Calculated properties

loss of one H atom from adsorbed N2H4 to the Ir(211) surface, leaving NH2NH* and H*, at a NH precoverage of 9.1 per nm², 1.09 nm² surface supercell
functional: optB88-vdW//rev-vdW-DF2
remark: the same calculation in rev-vdW-DF2 missed its lab check on clean surfaces' barriers; the layer rearranges into a higher form than its reference, and a lower one may exist
reaction barrier measured from the adsorbed reactant: 1.33 eV
reverse Ea relative to isolated adsorbed products: 0.91 eV
change in apparent activation energy relative to the clean surface, both measured from the gas phase: 1.39 eV

surface reaction H2O_ads → OH_ads + H_ads on Rh(111) with 11.9 × 10¹⁴ cm⁻² of preadsorbed F, 1.01 nm² surface supercell
functional: r²SCAN+rVV10//rev-vdW-DF2
remark: the same calculation in rev-vdW-DF2 missed its lab check on clean surfaces' barriers; the slab's lower magnetic state isn't used
reaction barrier measured from the adsorbed reactant: 2.66 eV
reverse Ea relative to isolated adsorbed products: 0.60 eV
Ea,app (from the gas-phase reactant): 0.96 eV
change in apparent activation energy relative to the clean surface, both measured from the gas phase: 0.64 eV